Computed values

monoclinic Sr2LaUS6 [P21/c, no. 14] by HSE06 hybrid DFT → theoretical band gap 2.62 eV
triclinic Ni8GaP2 [P-1, no. 2] by r2SCAN meta-GGA → absorption of a small sphere in water (400 to 700 nm) 18 μm²/μm³, absorption of a small sphere in water (700 to 1350 nm) 5.2 μm²/μm³
monoclinic CoFeF4 [P21/c, no. 14] by HSE06 hybrid DFT → theoretical band gap 3.69 eV
cubic Sr3Pt4Al4 [I-43m, no. 217] by r2SCAN meta-GGA → volume 22.0 Å³/atom
orthorhombic ThPoS [Pnma, no. 62] by HSE06 hybrid DFT → theoretical least direct gap 0.63 eV, theoretical band gap with spin-orbit coupling 0.12 eV, theoretical least direct gap with spin-orbit coupling 0.20 eV
cubic Sr4As2Te [Fd-3m, no. 227] by r²SCAN+rVV10 → theoretical least direct gap 1.51 eV, theoretical band gap with spin-orbit coupling 1.46 eV
orthorhombic LuCoIr2B2 [Cmmm, no. 65] by r2SCAN meta-GGA → permittivity at 633 nm (ε1) 3.1, permittivity at 633 nm (ε2) 22
Rb2ScSi4O10F [I4/m] by r2SCAN meta-GGA → formation energy -3.11 eV/atom